{"compound": "GeTe2", "space_group": "C2/c", "system": "(001) surface, 17.2 Å film", "method": "DFT-r2SCAN", "mean distance to the nearest neighbour [Å]": 2.605, "distance between the film's outermost nuclei [Å]": 15.37, "shortest distance between two atoms [Å]": 2.576}
{"compound": "ScPt2In(110)", "space_group": "Fm-3m, #225", "system": "slab thickness = 11.5 Å", "method": "DFT-r2SCAN", "mean distance to the nearest neighbour [Å]": 2.761, "distance between the film's outermost nuclei [Å]": 9.674, "shortest distance between two atoms [Å]": 2.673}
{"compound": "Ta2AlC(11-20)", "space_group": "R3m, #160", "system": "slab thickness = 6.1 Å", "method": "DFT-r2SCAN", "mean distance to the nearest neighbour [Å]": 2.226, "distance between the film's outermost nuclei [Å]": 4.580, "shortest distance between two atoms [Å]": 2.027}
{"compound": "Y3AgAl3Ge2(10-10)", "space_group": "P-62m, #189", "system": "slab thickness = 6.0 Å", "method": "DFT-r2SCAN", "mean distance to the nearest neighbour [Å]": 2.773, "distance between the film's outermost nuclei [Å]": 4.945, "shortest distance between two atoms [Å]": 2.671}
{"compound": "SrRu2Ge2", "space_group": "I4/mmm", "system": "(101) surface, 4.0 Å film", "method": "DFT-r2SCAN", "mean distance to the nearest neighbour [Å]": 2.515, "distance between the film's outermost nuclei [Å]": 3.283, "shortest distance between two atoms [Å]": 2.374}
{"compound": "Pt2Ni2Cu5Al(100)", "space_group": "C2, #5", "system": "slab thickness = 4.2 Å", "method": "DFT-r2SCAN", "mean distance to the nearest neighbour [Å]": 2.490, "distance between the film's outermost nuclei [Å]": 2.317, "shortest distance between two atoms [Å]": 2.393}
{"compound": "Ba2Sc2Sb2P(100)", "space_group": "I4/mmm, #139", "system": "slab thickness = 7.4 Å", "method": "DFT-r2SCAN", "mean distance to the nearest neighbour [Å]": 2.859, "distance between the film's outermost nuclei [Å]": 5.404, "shortest distance between two atoms [Å]": 2.469}
{"compound": "GaAl2PAs2(100)", "space_group": "Immm, #71", "system": "slab thickness = 3.6 Å", "method": "DFT-r2SCAN", "mean distance to the nearest neighbour [Å]": 2.351, "distance between the film's outermost nuclei [Å]": 2.619, "shortest distance between two atoms [Å]": 2.293}
{"compound": "NbW2(10-10)", "space_group": "P-3m1, #164", "system": "slab thickness = 15.6 Å", "method": "DFT-r2SCAN", "mean distance to the nearest neighbour [Å]": 2.683, "distance between the film's outermost nuclei [Å]": 14.03, "shortest distance between two atoms [Å]": 2.547}
{"compound": "HfPdCuGa(110)", "space_group": "F-43m, #216", "system": "slab thickness = 4.4 Å", "method": "DFT-r2SCAN", "mean distance to the nearest neighbour [Å]": 2.643, "distance between the film's outermost nuclei [Å]": 2.817, "shortest distance between two atoms [Å]": 2.618}
{"compound": "Pb2CdTe3(001)", "space_group": "Immm, #71", "system": "slab thickness = 6.6 Å", "method": "DFT-r2SCAN", "mean distance to the nearest neighbour [Å]": 3.060, "distance between the film's outermost nuclei [Å]": 4.304, "shortest distance between two atoms [Å]": 3.008}
{"compound": "FrYO2(11-20)", "space_group": "P63/mmc, #194", "system": "slab thickness = 3.5 Å", "method": "DFT-r2SCAN", "mean distance to the nearest neighbour [Å]": 2.320, "distance between the film's outermost nuclei [Å]": 3.225, "shortest distance between two atoms [Å]": 2.126}
{"compound": "TiFePt2", "system": "(100) surface slab, approximately 8 Å in thickness, {110}-oriented in the parent tetragonal frame, nickel in place of the outermost iron", "method": "DFT-PBEsol", "remark": "doubtful", "mean distance to the nearest neighbour [Å]": 2.591, "height between the outermost atoms [Å]": 5.612, "distance from a replaced site to the nearest atom of the rest of the film [Å]": 2.613}
{"compound": "CoNiSi(110)", "space_group": "Pnma, #62", "system": "slab thickness = 8.8 Å", "method": "DFT-r2SCAN", "mean distance to the nearest neighbour [Å]": 2.278, "distance between the film's outermost nuclei [Å]": 8.217, "shortest distance between two atoms [Å]": 2.236}
{"compound": "Ag4CuIn3(11-20)", "space_group": "P3m1, #156", "system": "slab thickness = 6.1 Å", "method": "DFT-r2SCAN", "mean distance to the nearest neighbour [Å]": 2.715, "distance between the film's outermost nuclei [Å]": 5.253, "shortest distance between two atoms [Å]": 2.458}
{"compound": "HgZn4Te5", "space_group": "Imm2", "system": "(010) surface, 10.9 Å film", "method": "DFT-HSE06", "mean distance to the nearest neighbour [Å]": 2.637, "distance between the film's outermost nuclei [Å]": 9.101, "shortest distance between two atoms [Å]": 2.594}
{"compound": "CaAg3Ga3(010)", "space_group": "P21/m, #11", "system": "slab thickness = 8.7 Å", "method": "DFT-r2SCAN", "mean distance to the nearest neighbour [Å]": 2.681, "distance between the film's outermost nuclei [Å]": 7.057, "shortest distance between two atoms [Å]": 2.555}
{"compound": "AgAs2", "space_group": "P21/c", "system": "(001) surface, 11.6 Å film", "method": "DFT-r2SCAN", "mean distance to the nearest neighbour [Å]": 2.434, "distance between the film's outermost nuclei [Å]": 11.01, "shortest distance between two atoms [Å]": 2.272}
{"compound": "Co2PtPd(100)", "space_group": "P4/nmm, #129", "system": "slab thickness = 5.3 Å", "method": "DFT-PBEsol", "mean distance to the nearest neighbour [Å]": 2.394, "distance between the film's outermost nuclei [Å]": 4.079, "shortest distance between two atoms [Å]": 2.181}
{"compound": "η-AuSn4", "space_group": "Ccce", "system": "(100) surface, 9.8 Å film", "method": "DFT-r2SCAN", "mean distance to the nearest neighbour [Å]": 2.779, "distance between the film's outermost nuclei [Å]": 9.001, "shortest distance between two atoms [Å]": 2.763}
{"compound": "ZrSnS4", "space_group": "Pmc21, #26", "system": "2D slab, 1-layer", "method": "HSE06+D3", "mean distance to the nearest neighbour [Å]": 2.547, "height between the outermost atoms [Å]": 2.911, "lattice constant a [Å]": 3.644, "lattice constant b [Å]": 6.399}
{"compound": "Cd3HgS2Te2", "space_group": "P3m1", "system": "(11-20) surface, 4.4 Å film", "method": "DFT-HSE06", "mean distance to the nearest neighbour [Å]": 2.538, "distance between the film's outermost nuclei [Å]": 3.101, "shortest distance between two atoms [Å]": 2.461}
{"compound": "Zr4CrZn3(110)", "space_group": "P4/mmm, #123", "system": "slab thickness = 11.6 Å", "method": "DFT-PBEsol", "mean distance to the nearest neighbour [Å]": 2.763, "distance between the film's outermost nuclei [Å]": 9.630, "shortest distance between two atoms [Å]": 2.656}
{"compound": "Co3Si(101)", "space_group": "I4/mcm, #140", "system": "slab thickness = 6.0 Å", "method": "DFT-PBEsol", "mean distance to the nearest neighbour [Å]": 2.381, "distance between the film's outermost nuclei [Å]": 3.966, "shortest distance between two atoms [Å]": 2.379}
{"compound": "Rb2WF4Cl2(010)", "space_group": "C2/m, #12", "system": "slab thickness = 12.3 Å", "method": "DFT-r2SCAN", "mean distance to the nearest neighbour [Å]": 2.258, "distance between the film's outermost nuclei [Å]": 11.48, "shortest distance between two atoms [Å]": 1.872}
{"compound": "Ti2ZnN", "system": "(10-10) surface slab, around 13 angstroms thick, outermost titanium swapped out for hafnium", "method": "DFT-PBEsol", "mean distance to the nearest neighbour [Å]": 2.200, "height between the outermost atoms [Å]": 11.68, "distance from a replaced site to the nearest atom of the rest of the film [Å]": 2.130}
{"compound": "YFe6Si6(10-11)", "space_group": "P6/mmm, #191", "system": "slab thickness = 3.7 Å", "method": "DFT-r2SCAN", "mean distance to the nearest neighbour [Å]": 2.444, "distance between the film's outermost nuclei [Å]": 2.493, "shortest distance between two atoms [Å]": 2.397}
{"compound": "Na2Cu2ZrS4(001)", "space_group": "C2/m, #12", "system": "slab thickness = 13.0 Å", "method": "DFT-HSE06", "mean distance to the nearest neighbour [Å]": 2.453, "distance between the film's outermost nuclei [Å]": 11.29, "shortest distance between two atoms [Å]": 2.267}
{"compound": "MnFe2Pt", "space_group": "I4/mmm", "system": "(100) surface, 7.2 Å film", "method": "DFT-PBEsol", "remark": "not the ground state", "mean distance to the nearest neighbour [Å]": 2.473, "distance between the film's outermost nuclei [Å]": 5.544, "shortest distance between two atoms [Å]": 2.422}
{"compound": "RaS2(010)", "space_group": "C2/c, #15", "system": "slab thickness = 9.6 Å", "method": "DFT-PBEsol", "mean distance to the nearest neighbour [Å]": 2.448, "distance between the film's outermost nuclei [Å]": 7.413, "shortest distance between two atoms [Å]": 2.081}
{"compound": "ordered Ge2.5Si1.5C(010)", "space_group": "Imm2, #44", "system": "slab thickness = 3.6 Å", "method": "DFT-r2SCAN", "mean distance to the nearest neighbour [Å]": 2.141, "distance between the film's outermost nuclei [Å]": 4.562, "shortest distance between two atoms [Å]": 1.856}
{"compound": "Zr3NbS8", "space_group": "R-3m, #166", "system": "2D slab, 1-layer", "method": "r²SCAN+rVV10", "mean distance to the nearest neighbour [Å]": 2.518, "height between the outermost atoms [Å]": 2.962, "lattice constant a [Å]": 7.198}